When carbon on oxygen's site with extra hydrogen near the interface of amorphous SiO2 on amorphous InGaZnO4, model 2 (1.7 Å into the amorphous SiO2 from interface 1) is calculated with r2SCAN (remark: one site in one model; one charge is only metastable; the same calculation in HSE06 missed its lab check), the transition level above valence band of amorphous InGaZnO4 (+1/0) is 1.86 eV.

When interstitial O near the interface of amorphous Al2O3 on amorphous InGaZnO4 (2.3 Å into the amorphous InGaZnO4 from interface 1, bonded to 2 O at charge +2, bonded to 2 Ga + 1 Zn at charge -2) is calculated with HSE06 (remark: one site in one model; the glass itself may hold the carrier; includes a wider rearrangement of the stack; the defect moves or rebonds away from this site; this method missed its lab check), the transition level above valence band of amorphous InGaZnO4 (+2/0) is 0.91 eV, the transition level below conduction band of amorphous InGaZnO4 (+2/0) is 1.71 eV, the transition level above valence band of amorphous Al2O3 (+2/0) is 0.50 eV and the transition level below conduction band of amorphous Al2O3 (+2/0) is 4.94 eV.